Simulation summary

1. Ir2AuZn3 (space group P4/mmm), (101) surface, 11.6 Å film: DFT (r2SCAN) average DOS within approximately ±0.2 eV of the Fermi level 0.402 states/eV per atom
2. tetragonal W-Ir-Rh compound W2IrRh (110) (space group P4/mmm), film thickness 7.7 Å: SG4 average DOS within approximately ±0.2 eV of the Fermi level 0.982 states/eV per atom
3. rhombohedral Nb-V-Pt compound Nb3V3Pt2 (10-10) (space group R32), film thickness 8.1 Å: vdW-DF average DOS within approximately ±0.2 eV of the Fermi level 1.356 states/eV per atom
4. rhombohedral Au-Cu-Sn compound Au6CuSn12 (0001) (space group R-3), film thickness 7.6 Å: DFT-PBEsol average DOS within approximately ±0.2 eV of the Fermi level 0.439 states/eV per atom
5. Heusler YCu2In (110), film thickness 4.6 Å: DFT (r2SCAN) (remark: doubtful) average DOS within approximately ±0.2 eV of the Fermi level 0.473 states/eV per atom
6. ScHfCu (space group P4/nmm), (100) surface, 6.3 Å film: DFT-PBEsol average DOS within approximately ±0.2 eV of the Fermi level 1.393 states/eV per atom
7. orthorhombic S1 Sc3 Se2 (100) (space group Immm), film thickness 9.4 Å: hybrid DFT (HSE06) average DOS within approximately ±0.2 eV of the Fermi level 0.473 states/eV per atom
8. hexagonal Mo-Ni compound MoNi2 (10-11) (space group P6/mmm), film thickness 10.2 Å: r2SCAN+rVV10 average DOS within approximately ±0.2 eV of the Fermi level 0.941 states/eV per atom
9. Be2Hf (space group P6/mmm), (11-20) surface, 5.6 Å film: DFT (r2SCAN) average DOS within approximately ±0.2 eV of the Fermi level 0.803 states/eV per atom
10. monoclinic gold gallium telluride Au2GaTe3 (010) (space group Cc), film thickness 19.7 Å: DFT-PBEsol average DOS within approximately ±0.2 eV of the Fermi level 0.443 states/eV per atom
11. tetragonal Co-Pt-Ni compound Co3Pt4Ni (100) (space group I4/mmm), film thickness 5.7 Å: hybrid DFT (HSE06) average DOS within approximately ±0.2 eV of the Fermi level 0.319 states/eV per atom, spin polarization near the Fermi level -21.64 %, largest local spin magnetic moment μ_spin 2.588 μ_B
12. ScRu2CoGa4 (space group R-3m): HSEsol average DOS within approximately ±0.2 eV of the Fermi level 0.235 states/eV per atom
13. Ni3Si4 (space group C2/m), (010) surface, 5.4 Å film: DFT (r2SCAN) average DOS within approximately ±0.2 eV of the Fermi level 0.362 states/eV per atom
14. orthorhombic In-Sn compound In2Sn5 (space group Immm): GAM average DOS within approximately ±0.2 eV of the Fermi level 0.514 states/eV per atom
15. hexagonal As1 C2 Hf4 S1 (11-20) (space group P-6m2), film thickness 8.4 Å: r2SCAN+SOC average DOS within approximately ±0.2 eV of the Fermi level 0.428 states/eV per atom
16. hexagonal Zr-Co-Al-Sn compound Zr3CoAl3Sn2 (10-10) (space group P-62m), film thickness 12.1 Å: DFT (r2SCAN) average DOS within approximately ±0.2 eV of the Fermi level 0.437 states/eV per atom, spin polarization near the Fermi level 15.34 %, largest local spin magnetic moment μ_spin 0.702 μ_B
17. hexagonal niobium selenide Nb3Se4 (0001) (space group P63/m), film thickness 6.9 Å: DFT (r2SCAN) average DOS within approximately ±0.2 eV of the Fermi level 0.581 states/eV per atom
18. trigonal ordered Zr0.5Ti0.5Mn2 (10-10) (space group P-3m1), film thickness 4.1 Å: LDA+SOC average DOS within approximately ±0.2 eV of the Fermi level 1.763 states/eV per atom, largest local spin magnetic moment μ_spin 3.004 μ_B, maximum on-site orbital magnetic moment (absolute value) 0.019 μ_B
19. tetragonal Au-Cu compound AuCu2 (110) (space group I4/mmm), film thickness 10.8 Å: DFT-PBEsol average DOS within approximately ±0.2 eV of the Fermi level 0.342 states/eV per atom
20. monoclinic molybdenum tin sulfide MoSn4S10 (space group C2/m), atomically thin sheet, number of layers: 2: DFT (LDA) average DOS within approximately ±0.2 eV of the Fermi level 0.339 states/eV per atom, spin polarization near the Fermi level 19.49 %, largest local spin magnetic moment μ_spin 0.678 μ_B
21. MnFeS2 (space group P-4m2): DFT (LDA) average DOS within approximately ±0.2 eV of the Fermi level 1.320 states/eV per atom, mean carrier speed at the Fermi energy 1.852 10⁵ m/s, spin polarization near the Fermi level -54.76 %, largest local spin magnetic moment μ_spin 0.936 μ_B
22. tetragonal Ti-Ru-Pt-Al compound TiRuPtAl (110) (space group P4mm), film thickness 8.9 Å: hybrid DFT (HSE06) average DOS within approximately ±0.2 eV of the Fermi level 0.186 states/eV per atom
23. hexagonal Nd-Pt-In compound NdPtIn (space group P-62m): SOGGA average DOS within approximately ±0.2 eV of the Fermi level 2.139 states/eV per atom, spin polarization near the Fermi level 68.35 %, largest local spin magnetic moment μ_spin 3.056 μ_B
24. CaMgBi, (100) film, about 9 Å thick (on the ordered crystal's own axes), with Ba for the outermost Ca: rMS-RPBEl average DOS within approximately ±0.2 eV of the Fermi level 0.467 states/eV per atom
25. CaIrO3 (space group R-3), (0001) surface, 4.8 Å film: optB88-vdW average DOS within approximately ±0.2 eV of the Fermi level 0.730 states/eV per atom, spin polarization near the Fermi level -42.99 %, largest local spin magnetic moment μ_spin 0.578 μ_B
26. monoclinic ordered Hf0.4Zr0.6C (space group C2/m): r2SCAN+SOC average DOS within approximately ±0.2 eV of the Fermi level 0.127 states/eV per atom
27. tetragonal Ba-Cd compound Ba2Cd (space group I4/mmm): DFT (r2SCAN) average DOS within approximately ±0.2 eV of the Fermi level 0.992 states/eV per atom, mean carrier speed at the Fermi energy 4.308 10⁵ m/s
28. Ca3Ag2Ge4 (space group C2/m), (010) surface, 4.4 Å film: BEEF-vdW average DOS within approximately ±0.2 eV of the Fermi level 0.583 states/eV per atom
29. tetragonal Ba-Pt-Zn compound BaPt2Zn2 (100) (space group I4/mmm), film thickness 6.5 Å: AM05 (remark: doubtful) average DOS within approximately ±0.2 eV of the Fermi level 0.323 states/eV per atom
30. tetragonal V-W-Sn compound VWSn (space group I4/mmm): hybrid DFT (HSE06) average DOS within approximately ±0.2 eV of the Fermi level 0.634 states/eV per atom
31. Ba2Y2Bi2S (space group I4/mmm): DFT (r2SCAN) average DOS within approximately ±0.2 eV of the Fermi level 0.973 states/eV per atom
32. NbPdGa (space group I4mm): optB86b-vdW average DOS within approximately ±0.2 eV of the Fermi level 0.399 states/eV per atom, mean carrier speed at the Fermi energy 4.956 10⁵ m/s